We ran r2SCAN+D3(BJ)-ATM on K₂TlTaSe₄ [I-42m] (on the lattice of Rb2TlTaSe4) and found that its static dielectric constant is 12.4.

We ran N12 on KTlS [P3m1] and found that its static dielectric constant is 10.1.

When K2NiF4-type Rb₂MgF₄ [I4/mmm] is calculated with r2SCAN meta-GGA, the static dielectric constant is 5.6.

We ran r2SCAN meta-GGA on K₄Ba₄AsP₃ [P-43m] and found that its static dielectric constant is 9.8.